Calculations on orthorhombic VCoRuIr [#47] with r²SCAN yield a largest spin moment within a sphere of 1.28 μB.